Simulation summary

Q: What does r²SCAN+rVV10 give for InPa2Sb3 (space group P-4m2)?
A: The unscreened plasma energy of the conduction electrons is 1.51 eV, the unscreened plasma energy (minimum over polarisation directions) is 1.36 eV, the lowest plasmon excitation energy is 15.78 eV, the solar-weighted absorptance of an optically thick sample is 48 %, the daylight transmission at 10 nm thickness is 23 % and the width of the hyperbolic region is 0.00 eV.

Q: What does r²SCAN give for D024 Pt3Ti (space group P6_3/mmc)?
A: The density of states at the Fermi level is 0.24 per eV per atom.